Calculated properties

1. α-cristobalite SiO2(101) with 4.9 single silanols per nm², Sn atom (in C6H20HfN3O3Sn; bonded to O and 3 N) of the adsorbed product of the step Hf-O-H* + Sn(NMe2)4 → Hf-O-Sn(NMe2)3* + HNMe2 (earlier: HfCl4 binds at O-H and loses Cl as HCl, then H2O replaces the grafted group's Cl with OH, releasing HCl (three times)), coverage 0.61 per nm²: r²SCAN+rVV10 (remark: the product may have lower forms) interatomic distance between bonded Sn and O atoms 1.97 Å, shortest Sn-N bond distance 2.00 Å, largest bonded Sn–N distance 2.11 Å, height along the surface normal, measured from the adsorbate-free slab's topmost heavy atom 2.8 Å